First-principles data

Crystal	Symmetry	Functional	Result
LaTaAsO	P4/nmm	r2SCAN	quadrupole coupling size (Ta) 1159 MHz; highest NQR line (Ta) 248 MHz; field gradient Vzz (As) -2.26 ×10²¹ V/m²; field gradient's asymmetry (As) 0.00; quadrupole coupling size (As) 17.0 MHz; highest NQR line (As) 8.50 MHz
Sr₂Rh₅B₂	R-3m	r2SCAN	width of hyperbolic range 0.00 eV; mean interband ε2 from 800 to 2500 nm 38
VW4Mo3	Immm	r2SCAN	interband ε2 (0.5 eV) 23; interband ε2 (0.75 eV) 24; interband ε2 (1 eV) 28; interband ε2 (1.25 eV) 32; interband ε2 (1.5 eV) 32; interband ε2 (2 eV) 26
Sc2Pd3Al	P-3m1	r2SCAN	states at the Fermi level per eV per atom of its element (Sc 3d) 0.67; states at the Fermi level per eV per atom of its element (Pd 4d) 0.24; states at the Fermi level per eV per atom of its element (Al 3p) 0.56